According to RPBE, Al$_{2}$AsInP$_{2}$(11$\bar{2}$0) surface in P3m1 (film thickness 8.0 Å) has an E$_{vac}$ − E$_{CBM}$ of 4.0 eV.
According to PBE+D3(BJ), the (101) surface plane of Bi$_{2}$O$_{2}$Te (bismuth oxytelluride) in I4/mmm (film thickness 7.6 Å) has an E$_{vac}$ − E$_{CBM}$ of 3.3 eV.
According to WC, cubic aluminium arsenide(110) surface (film thickness 12.0 Å) has an E$_{vac}$ − E$_{CBM}$ of 4.3 eV. In experiments on AlAs (F-43m), the electron affinity is 3.5 eV (approximate value).
At the DFT-PBEsol level, a (11$\bar{2}$0)-oriented film of CSSiZn (around 8 Å in thickness, indices relative to the ordered structure's axes, outermost S exchanged for Te) shows an E$_{vac}$ − E$_{CBM}$ of 3.9 eV.
At the HSE06@PBE level, Te$_\text{Se}^{×}$ (site 1 of 3) in a sheet of InSb$_{3}$Se$_{3}$Te$_{3}$ (supercell of 20 atoms) (remark: doubtful) shows an E$_{vac}$ − E$_{CBM}$ of 4.7 eV.
According to rSCAN, HgSeTeZn(11$\bar{2}$0) surface in R3m (film thickness 6.5 Å) has an E$_{vac}$ − E$_{CBM}$ of 4.3 eV.
At the HSEsol level, FMgNZn(11$\bar{2}$0) surface in P$\bar{6}$m2 (film thickness 7.0 Å) shows an E$_{vac}$ − E$_{CBM}$ of 2.9 eV.
At the DFT-PBE level, the (11-20) surface of BaGeF6 in R-3m (3.7 Å film) shows an E$_{vac}$ − E$_{CBM}$ of 2.9 eV.